Computed values

1. BaMn4Cl12 (space group Im-3): r2SCAN+U+rVV10 bulk modulus 31 GPa
2. Laves phase KBi2: phonons alone in PBEsol, at 300 K mean free path of electrons at 300 K 5.5 nm
3. Ta3C2 (space group P-3m1): r²SCAN energy of formation -0.7 eV per atom
4. Hf3C2N (space group Immm): phonons alone in r2SCAN, at 300 K mean free path of electrons at 300 K in r2SCAN 12.7 nm
5. (101)-oriented ZnInAlSe4 surface (space group I-4): r2SCAN+rVV10 (remark: may be polar) surface energy 0.6 J/m²
6. BaCaSn2 (space group Cmcm): the bands' velocities (r2SCAN, with PBEsol's spin-orbit correction) plasma energy in r2SCAN 1.63 eV
7. Ti3NbMn3 (space group P-6m2): r²SCAN calculated band gap 0.0 eV
8. LaZnAl (space group C2/m): r²SCAN shear modulus 40 GPa, Young's modulus 97 GPa
9. Fe5Ga2Si (space group C2/m), (100) surface: r²SCAN work function 4.1 eV
10. K2HgSnSe4 (space group I-42m): r²SCAN lattice thermal conductivity in its best direction at 300 K by the Boltzmann equation in r2SCAN 1.15 W/(m K)
11. YRu3B2 (space group P6/mmm): GGA-PBEsol shear modulus 116 GPa, Young's modulus 300 GPa
12. TaNbCu2Al2 (space group Amm2), spin-orbit: if heavy: Eliashberg theory (on r2SCAN's linear response, with PBEsol's spin-orbit correction) superconducting temperature by isotropic Eliashberg theory in r2SCAN, with any correction for spin-orbit coupling 0.0 K, superconducting temperature by anisotropic Eliashberg theory in r2SCAN, with any correction for spin-orbit coupling 0.0 K, electron-phonon coupling λ in r2SCAN, with any correction for spin-orbit coupling 0.17, logarithmic mean energy of the phonons that couple in r2SCAN, with any correction for spin-orbit coupling 19.5 meV, Sommerfeld coefficient γ in r2SCAN, with any correction for spin-orbit coupling 5.37 mJ/(mol K²), product of λ and the phonons' mean square energy 87.7 meV²
13. (11-21)-oriented Li3Ni2Al3 surface (space group P-62m): r²SCAN surface energy 1.3 J/m²
14. (11-1)-oriented monoclinic BaBiO3 surface (space group C2/m): r2SCAN+rVV10 surface energy 0.7 J/m²
15. (100)-oriented SrRuSi2 surface (space group P2_1/m): r²SCAN surface energy 1.1 J/m²
16. Mn4RhS8 (space group C2/m): r²SCAN largest atomic moment 3.63 μB, magnetisation 0.00 T, size of the spin polarisation at Fermi level 0.00 %, lead of parallel spins over the best other order -50 meV per magnetic atom
17. LaPd6Cu6 (space group Immm): r²SCAN shear modulus 52 GPa, Young's modulus 139 GPa
18. delafossite CuRhO2 (space group R-3m): r²SCAN density 7.04 g/cm³, energy above competing phases -36 meV/atom, cohesive energy 4.56 eV/atom
19. (001)-oriented YSbS3 surface (space group P2_1/m): r2SCAN+D4 ionization potential 6.0 eV
20. wallisite (TlPbCuAs2S5), (112) facet: r2SCAN+rVV10 surface energy 0.4 J/m²
21. (010)-oriented YGe2 surface (space group Cmmm): r²SCAN surface energy 0.6 J/m²
22. Pb2TmSbO6 (space group C2/c): r2SCANh static permittivity 49
23. Y2TeSe2 (space group Immm): perturbation theory (r2SCAN) electronic permittivity, as AMSET was given it 6.7
24. PuNi3-type ThFe3: r²SCAN net moment 1.6 μB per atom [experiment: saturation moment per atom 1.03 μB (PuNi3 type, 0 K)]
25. Tl2Se (space group P-3m1): HSEsol density 8.62 g/cm³, energy above competing phases 9 meV/atom [experiment: Tl2Se (phase not stated): density 9.05 g/cm³ (298 K)]
26. MgCd7O8 (space group P3m1): r²SCAN energy of formation -1.4 eV per atom
27. half-Heusler MgNiSb, wavelength: 555, thickness: 200: GGA-PBEsol yellowness b* -28, chroma C* 31, share of sunlight that a flat surface absorbs 45 %, transmittance of daylight through a film 200 nm thick 3 %, width of the hyperbolic range of photon energy 0.00 eV, contrast of the reflectance between polarisations at 555 nm 0 points
28. HfZrPt6 (space group P6_3/mmc): r²SCAN root-mean-square Fermi velocity 5.54 10⁵ m/s, plasma frequency along a 1.83 eV, plasma frequency along b 1.83 eV, plasma frequency along c 2.61 eV
29. Hf2ZrO (space group Cc): isotropic Eliashberg theory in r2SCAN superconducting temperature by isotropic Eliashberg theory 0.0 K
30. MgZnGa2 (space group P4/mmm): r²SCAN energy of formation 0.0 eV per atom
31. NdPdCl (space group P-3m1), temperature: 300: r2SCAN+rVV10 lattice thermal conductivity along c at 300 K by the Boltzmann equation in r2SCAN 0.53 W/(m K)
32. Ni2Se3 (space group P-31c): r²SCAN largest atomic moment 0.68 μB, magnetisation 0.04 T, size of the spin polarisation at Fermi level 59 %